We ran r²SCAN on a defect pair of substitutional S and an interstitial N atom in Si (charge +1, Cs symmetry, local vibrational mode: the 3rd highest of 3, mostly of atoms other than the defect's N and S) and found that its wave number within the harmonic approximation is 603 cm⁻¹, its harmonic vibrational frequency (64-site supercell, single k-point) is 605 cm⁻¹, its localised-mode wavenumber in the harmonic approximation for ¹⁵N rather than ¹⁴N on the defect's N site is 601 cm⁻¹ and its harmonic vibrational frequency with silicon-30 substituted for silicon-28 at a site 1.76 Å from the defect's nitrogen atom is 592 cm⁻¹.
When gaseous SiHBr (name: bromosilylene) is calculated with ωB97X-D3(BJ), the harmonic frequency ω_1 (of 3 modes, lowest first) is 427 cm⁻¹, the harmonic frequency ω_2 (of 3 modes, lowest first) is 803 cm⁻¹ and the harmonic frequency ω_3 (of 3 modes, lowest first) is 2078 cm⁻¹.
We ran r²SCAN on a defect pair of a B-on-Si substitution and a Hf-on-Si substitution in beta-Si3N4 (charge 0, C1 but nearly Cs symmetry, local vibrational mode: the highest of 3, mostly of atoms other than the defect's B, in a phonon gap) (remark: its lab check passed, but had no case like this) and found that its wave number within the harmonic approximation is 825 cm⁻¹ and its ν̃_harm (¹⁴N → ¹⁵N at an N 1.70 Å from the defect B) is 810 cm⁻¹.
We ran HSE06 at r2SCAN's lattice on an interstitial B atom in alpha-quartz SiO2 (charge +3, C2 symmetry, local vibrational mode: the highest of 4, in a phonon gap) (remark: its lab check passed, but had no case like this) and found that its wave number within the harmonic approximation is 1003 cm⁻¹.
We ran GGA-PBEsol on the band of the bend of CH bonded to three C (mixed with the motion of the slab's own bonds; 8 modes per cell) at the reacting site after the step C-H* + MoO2Cl2 → C-MoO2Cl* + HCl on diamond(111) with one C–H bond at each surface C atom (cell area 0.9 nm²) (remark: the product may have lower forms) and found that its harmonic vibrational frequency (intensity-weighted average) is 1236 cm⁻¹.
We ran RPBE on N on S's site in 2H-MoS2 in P63/mmc (2H polytype, at the measured lattice, charge 0, C3v symmetry, local vibrational mode: the 3rd highest of 3, mostly of atoms other than the defect's N, in a phonon gap) (remark: its lab check passed, but had no case like this) and found that its wave number within the harmonic approximation is 246 cm⁻¹.
We ran GGA-PBEsol on the band of the symmetric Si-C stretch of CH3 bonded to Si (one mode per cell) at the reacting site after the step O-H* + SiMe3(NMe2) → O-SiMe3* + HNMe2 on (-111) facet of monoclinic ZrO2 hydroxylated to 4.5 bridging OH sites per nm² (cell area 1.3 nm²) (remark: such values missed their lab check in r2SCAN+rVV10; the product may have lower forms) and found that its wave number (harmonic) is 608 cm⁻¹.
We ran r²SCAN on a defect pair of a Si-on-Hf substitution and an interstitial H atom in monoclinic HfO2 in P21/c (charge +1, C1 symmetry, local vibrational mode: the 2nd highest of 6, a bend or wag of H across its bond to O) and found that its wave number within the harmonic approximation is 1093 cm⁻¹ and its ω_harm (¹⁶O→¹⁸O, one O at 0.99 Å from defect H) is 1091 cm⁻¹.